Computed values

crystal & symmetry & case & theory & remark & result \\
\hline
orthorhombic FeSe2 & - & - & r2SCAN meta-GGA & - & longest Fe–neighbour distance in the first coordination sphere 2.377 Å \\
monoclinic Fe2MgO3 & C2/m, monoclinic & under an applied pressure of 4.5 GPa & r2SCAN meta-GGA & not the ground state & longest Fe–neighbour distance in the first coordination sphere 2.143 Å; relative volume change -2.438 % \\
orthorhombic Fe2Sr3O5 & Immm, orthorhombic & under an applied pressure of 6 GPa & r2SCAN meta-GGA & - & longest Fe–neighbour distance in the first coordination sphere 1.958 Å; relative volume change -5.471 % \\
orthorhombic FeMnB2 & Amm2, orthorhombic & under biaxial strain of +4.5% in the (001) plane & r2SCAN meta-GGA & - & longest Fe–neighbour distance in the first coordination sphere 2.259 Å; strain along the (001) plane normal -1.792 % \\
OsRuFe2P8 & C2/m & +1% uniaxial strain along [001] & HSE06 hybrid DFT & - & longest Fe–neighbour distance in the first coordination sphere 2.264 Å; avg. transverse strain ε_T -0.159 % \\